At the LAK on r2SCAN geometries level, a Ga atom (bonded to 5 O; to 4 O without the defect; 2.58 Å from the defect) at interstitial H (charge -1; as a hydroxyl; nearest metals Ga at 2.5 Å, Ga at 2.5 Å, Ga at 2.6 Å, Ga at 2.6 Å and Ga at 2.9 Å) in amorphous In-Ga-O with In:Ga = 1:5 (remark: such values missed their lab check; a learned potential made the glass; metals trap two of the electrons, and in HSE06 such forms are almost never as stable as charge +1; includes a lasting rearrangement of the glass) shows a ⁷¹Ga NMR quadrupolar coupling parameter C_Q of -16.5 MHz.
According to r2SCAN with semicore states, a Ga atom (bonded to 4 O at 1.85 to 1.92 Å) in amorphous Ga2O3 (defect-free, quenched sample 6) (remark: such values missed their lab check; a learned potential made the glass) has a ⁷¹Ga NMR quadrupolar coupling parameter C_Q of 8.1 MHz.
At the DFT (r2SCAN) level, a Ga atom (bonded to 4 O; 2.99 Å from the defect) at interstitial H (charge +1; as a hydroxyl; nearest metals Ga at 2.5 Å, In at 2.9 Å, In at 2.9 Å, Ga at 3.0 Å and Ga at 3.2 Å) in amorphous In-Ga-O with In:Ga = 1:2 (remark: such values missed their lab check; a learned potential made the glass; the structure isn't a minimum in HSE06) shows a ⁷¹Ga NMR quadrupolar coupling parameter C_Q of 21.0 MHz and a quadrupolar asymmetry of 0.43.
According to HSE06 on r2SCAN geometries, a Ga atom (bonded to 4 O; to 5 O without the defect; 1.95 Å from the defect) at an O vacancy (charge +2; the missing O was bonded to 3 Ga and 1 Zn; nearest metals Ga at 1.9 Å, Ga at 2.3 Å, Zn at 2.5 Å, Ga at 2.8 Å and Ga at 3.0 Å) in amorphous Ga-Zn-O with Ga:Zn = 5:1 (remark: such values missed their lab check; a learned potential made the glass; includes a lasting rearrangement of the glass) has a ⁷¹Ga NMR quadrupolar coupling parameter C_Q of 13.9 MHz.
According to DFT (r2SCAN), a Ga atom (bonded to 4 O; 3.91 Å from the defect) at interstitial H (charge -1; as H on metal; nearest metals In at 1.8 Å, In at 2.0 Å, In at 2.1 Å, Ga at 3.2 Å and In at 3.5 Å) in amorphous In-Ga-O with In:Ga = 2:1 (remark: such values missed their lab check; a learned potential made the glass; usually not the lowest form at this charge) has a ⁷¹Ga NMR quadrupolar coupling parameter C_Q of 24.2 MHz and a quadrupolar asymmetry of 0.40.
At the HSE06 on r2SCAN geometries level, a Ga atom (bonded to 4 O; 2.98 Å from the defect) at interstitial H (charge -1; as H on metal; nearest metals In at 1.9 Å, In at 2.1 Å, Ga at 2.8 Å, In at 3.0 Å and Ga at 3.0 Å) in a-In–Ga–Zn–O with cation ratio In:Ga:Zn = 1:4:1 (remark: such values missed their lab check; a learned potential made the glass; usually not the lowest form at this charge) shows a ⁷¹Ga NMR quadrupolar coupling parameter C_Q of 14.6 MHz.
At the HSE06 on r2SCAN geometries level, a Ga atom (with a share of the trapped electrons; neighbours O at 1.89, 1.89 and 1.95 Å; nearest metal Ga at 2.64 Å; 1.67 Å from the defect) at an O vacancy (charge 0; the missing O was bonded to 3 Ga; nearest metals Ga at 1.6 Å, Ga at 1.7 Å, Ga at 2.4 Å, Zn at 3.0 Å and Zn at 3.4 Å) in amorphous Ga-Zn oxide (Ga:Zn = 1:1) (remark: such values missed their lab check; a learned potential made the glass) shows a ⁷¹Ga NMR quadrupolar coupling parameter C_Q of -17.0 MHz and a quadrupolar asymmetry of 0.57.
According to LAK on r2SCAN geometries, a Ga atom (bonded to 4 O; 3.30 Å from the defect) at an O vacancy with one H 2.9 Å away (charge -1; as H on metal; the missing O was bonded to 2 Ga and 1 Zn; the metals nearest to the vacant site are In at 2.1 Å, In at 2.1 Å, Zn at 2.2 Å, Zn at 3.3 Å and Ga at 3.4 Å) in amorphous In-Ga-Zn oxide (In:Ga:Zn = 2:1:2) (remark: such values missed their lab check; a learned potential made the glass; it may ionize in a larger cell; metals trap two of the electrons, and in HSE06 such forms are almost never as stable as charge +1; includes a lasting rearrangement of the glass) has a ⁷¹Ga NMR quadrupolar coupling parameter C_Q of -19.4 MHz.
According to DFT (r2SCAN), a Ga atom (bonded to 4 O; 2.34 Å from the defect) at an O vacancy (charge +2; the missing O was bonded to 2 Ga and 2 Zn; nearest metals Ga at 2.1 Å, Ga at 2.3 Å, Zn at 2.4 Å, Zn at 2.7 Å and Ga at 3.6 Å) in amorphous Ga-Zn-O with Ga:Zn = 2:1 (remark: such values missed their lab check; a learned potential made the glass) has a ⁷¹Ga NMR quadrupolar coupling parameter C_Q of -38.7 MHz and a quadrupolar asymmetry of 0.74.
According to DFT (r2SCAN), a Ga atom (bonded to 4 O; 3.89 Å from the defect) at an O vacancy holding one H (charge +1; as H on metal; the missing O was bonded to 2 In, 1 Ga and 1 Zn; nearest metals Ga at 2.1 Å, In at 2.2 Å, Zn at 2.3 Å, In at 2.9 Å and Ga at 3.5 Å) in a-In–Ga–Zn–O with cation ratio In:Ga:Zn = 2:3:1 (remark: such values missed their lab check; a learned potential made the glass) has a ⁷¹Ga NMR quadrupolar coupling parameter C_Q of 10.8 MHz and a quadrupolar asymmetry of 0.86.
According to r2SCAN with semicore states, a Ga atom (bonded to 4 O at 1.83 to 1.88 Å) (the higher in coupling of 2 such) in a-In–Ga–Zn–O with cation ratio In:Ga:Zn = 1:1:4 (defect-free, quenched sample 5) (remark: such values missed their lab check; a learned potential made the glass) has a ⁷¹Ga NMR quadrupolar coupling parameter C_Q of 16.8 MHz.
At the HSE06 on r2SCAN geometries level, a Ga atom (bonded to 4 O; 2.55 Å from the defect) at an O vacancy (charge +2; the missing O was bonded to 1 Ga and 2 Zn; nearest metals Zn at 2.3 Å, Zn at 2.4 Å, Ga at 2.5 Å, Zn at 2.9 Å and Ga at 3.0 Å) in a-In–Ga–Zn–O with cation ratio In:Ga:Zn = 1:3:6 (remark: such values missed their lab check; a learned potential made the glass) shows a ⁷¹Ga NMR quadrupolar coupling parameter C_Q of 26.4 MHz.
At the DFT (r2SCAN) level, a Ga atom (bonded to 4 O; 3.41 Å from the defect) at an O vacancy (charge +2; the missing O was bonded to 1 In, 2 Ga and 1 Zn; nearest metals In at 2.1 Å, Zn at 2.3 Å, Ga at 2.4 Å, Ga at 2.4 Å and In at 2.8 Å) in a-In–Ga–Zn–O with cation ratio In:Ga:Zn = 1:3:2 (remark: such values missed their lab check; a learned potential made the glass) shows a ⁷¹Ga NMR quadrupolar coupling parameter C_Q of -14.5 MHz and a quadrupolar asymmetry of 0.78.
At the HSE06 on r2SCAN geometries level, a Ga atom (bonded to 5 O; 3.68 Å from the defect) at an O vacancy (charge 0; the missing O was bonded to 2 Ga and 1 Zn; nearest metals Zn at 1.6 Å, Ga at 1.7 Å, Ga at 2.3 Å, Ga at 2.8 Å and Zn at 3.7 Å) in a-In–Ga–Zn–O with cation ratio In:Ga:Zn = 1:2:1 (remark: such values missed their lab check; a learned potential made the glass) shows a ⁷¹Ga NMR quadrupolar coupling parameter C_Q of -11.9 MHz.
According to LAK on r2SCAN geometries, a Ga atom (bonded to 4 O; 3.38 Å from the defect) at an O vacancy with one H 2.8 Å away (charge -1; as H on metal; the missing O was bonded to 2 In, 1 Ga and 1 Zn; the metals nearest to the vacant site are In at 1.5 Å, In at 2.1 Å, Zn at 2.2 Å, Ga at 2.2 Å and Ga at 3.4 Å) in a-In–Ga–Zn–O with cation ratio In:Ga:Zn = 3:1:2 (remark: such values missed their lab check; a learned potential made the glass; metals trap two of the electrons, and in HSE06 such forms are almost never as stable as charge +1) has a ⁷¹Ga NMR quadrupolar coupling parameter C_Q of 22.9 MHz.
According to HSE06 on r2SCAN geometries, a Ga atom (bonded to 4 O; 2.55 Å from the defect) at interstitial H (charge -1; as a hydroxyl; nearest metals Ga at 2.5 Å, In at 2.6 Å, In at 2.7 Å, Zn at 2.8 Å and In at 2.8 Å) in a-In–Ga–Zn–O with cation ratio In:Ga:Zn = 3:1:1 (remark: such values missed their lab check; a learned potential made the glass; it may ionize in a larger cell; metals trap two of the electrons, and in HSE06 such forms are almost never as stable as charge +1) has a ⁷¹Ga NMR quadrupolar coupling parameter C_Q of -23.4 MHz.
According to r2SCAN with semicore states, a Ga atom (bonded to 4 O at 1.84 to 1.86 Å) in a-In–Ga–Zn–O with cation ratio In:Ga:Zn = 3:2:1 (defect-free, quenched sample 4) (remark: such values missed their lab check; a learned potential made the glass) has a ⁷¹Ga NMR quadrupolar coupling parameter C_Q of -11.5 MHz.
According to HSE06 on r2SCAN geometries, a Ga atom (bonded to 4 O; 3.51 Å from the defect) at an O vacancy with one H 2.4 Å away (charge -1; as H on metal; the missing O was bonded to 1 In and 2 Ga; the metals nearest to the vacant site are Ga at 1.3 Å, In at 1.9 Å, Ga at 2.2 Å, Ga at 3.6 Å and In at 3.6 Å) in amorphous In-Ga-O with In:Ga = 1:1 (remark: such values missed their lab check; a learned potential made the glass; metals trap two of the electrons, and in HSE06 such forms are almost never as stable as charge +1) has a ⁷¹Ga NMR quadrupolar coupling parameter C_Q of 34.1 MHz.